rhombohedral AlO₃Pr
functional: LDA
static permittivity (at 0 K): 22.7